Computed values

Ba2ScGeS5 (Cmc21, orthorhombic) by r2SCAN+rVV10 => average volume of barium atoms by Bader partitioning 25.9 Å^3, average volume of scandium atoms by Bader partitioning 10.9 Å^3, average volume of germanium atoms by Bader partitioning 15.1 Å^3, average volume of sulfur atoms by Bader partitioning 30.0 Å^3